a 5-layer stack of BN in Ab Ca Bc Ca Ab stacking (atomic planes listed from the bottom, A/B/C for anions and a/b/c for cations) was studied in rev-vdW-DF2 with spin-orbit coupling (remark: not checked against measurements), where its theoretical energy gap equals 4.2 eV.
a coherent, periodic (001) multilayer of perovskite-phase SrTiO3 and LaAlO3 (P4bm phase, 2/2 cation-layer periodicity, no external stress) was studied in DD-PBE0 on r2SCAN+rVV10 geometries (remark: not checked against measurements), where its theoretical energy gap equals 3.4 eV.
Within HSE06 on r2SCAN+rVV10 geometries, wurtzite-type Al0.67Sc0.33N doped with beryllium on 8.33% of the cation sites and oxygen on 8.33% of the anion sites (fully relaxed, single Al28Sc16Be4N44O4 SQS) (remark: this method missed its lab check) is found to have a theoretical energy gap (counting any defect levels) of 4.2 eV.
wurtzite GaN containing 16.7 at.% lanthanum relative to total cations (fully relaxed, single Ga40La8N48 SQS) was studied in HSE06 on r2SCAN+rVV10 geometries (remark: this method missed its lab check), where its theoretical energy gap (counting any defect levels) equals 2.5 eV.
wurtzite GaN containing 50 at.% scandium relative to total cations ((0001) film, biaxial strain ε = -2%, one Ga24Sc24N48 quasirandom cell, lowest-lying unconstrained +P to −P path found, 48 f.u.) was studied in HSE06 on r2SCAN+rVV10 geometries, where its theoretical energy gap (at the transition state) equals 3.6 eV.
Within HSE06 on r2SCAN+rVV10 geometries, tetragonal (P42/nmc) HfO2 with Mg on 3.12% of the cation sites and compensating vacancies on 1.56% of the O sites (clamped to the polar phase's (001) plane at 0% biaxial strain, in its own lowest orientation, one quasi-random Hf31MgO63 cell) (remark: not checked against measurements; the tetragonal cell is distorted, and is tetragonal only on average) is found to have a theoretical energy gap (counting any defect levels) of 5.8 eV.
Sn-substituted rutile TiO2 (1 Sn_Ti per 8-f.u. cell) ((001) epilayer with +2% biaxial strain, sp. gr. P1) was studied in DD-PBE0 on r2SCAN+rVV10 geometries (remark: not checked against measurements), where its theoretical energy gap equals 3.3 eV.
layer-ordered wurtzite GaN with Sc on 16.7% of cation sites, all in every second (0001) cation layer (stress-free conditions, Ga40Sc8N48 computational cell, 48 formula units reversing polarization by the lowest-barrier unconstrained path located) was studied in HSE06 on r2SCAN+rVV10 geometries, where its theoretical energy gap (at the transition state) equals 3.2 eV.